First-principles data

Compound, Space group, System, Functional, Remark, Result
tungsten, Pm-3n, "S–vacancy complex, minimum-energy V_W site, S neighbors: 8 W", r²SCAN, not checked against measurements, "binding energy of interstitial S to the vacancy (positive if they attract, without zero-point energy) 5.63 eV; binding energy of interstitial S to the vacancy (positive if they attract, with zero-point energy) 5.67 eV"
Ni2Si, Pnma, "S trapped at a vacancy of Si, S next to 9 Ni", r2SCAN+rVV10 on rescaled r2SCAN geometries, "not checked against measurements; the small cell strains the interstitial, raising its energy", "binding energy of interstitial S to the vacancy (positive if they attract, without zero-point energy) 4.80 eV; binding energy of interstitial S to the vacancy (positive if they attract, with zero-point energy from r2SCAN) 4.82 eV"